SCAN run on Cd2Si (Fm-3m) finished: density of states within about 0.4 eV of the Fermi level = 0.213 states/eV per atom